Calculated properties

formula	space group	theory	lowest optical phonon frequency at Γ (imaginary shown as negative) [1/cm]
Cu6 Pt1	C2/m	DFT (PBE)	78.47
Pt2Cu3	R-3m	PET-MAD-S 1.6 (machine-learned potential)	48.82